First-principles data

AuBaSb (space group P63/mmc); r²SCAN+rVV10, harmonic; phonon cutoff frequency from r2SCAN: 163 1/cm; max. imag. phonon freq. (r2SCAN, listed as negative, 0 if none): 0 1/cm; lowest zone-centre optical mode frequency calculated with r2SCAN (negative if imaginary): 47 1/cm; average vibrational frequency of Sb (r2SCAN): 111 1/cm; RMS displacement of Sb along one axis at 0 K (r2SCAN): 0.0395 Å; antimony mean force constant ⟨F⟩ calculated with r2SCAN: 102 N/m
TmTe2 (space group P4/nmm); r²SCAN+rVV10, harmonic; phonon cutoff frequency from r2SCAN: 180 1/cm; max. imag. phonon freq. (r2SCAN, listed as negative, 0 if none): 0 1/cm; lowest zone-centre optical mode frequency calculated with r2SCAN (negative if imaginary): 57 1/cm; average vibrational frequency of Te (r2SCAN): 102 1/cm; RMS displacement of Te along one axis at 0 K (r2SCAN): 0.0389 Å; tellurium mean force constant ⟨F⟩ calculated with r2SCAN: 87 N/m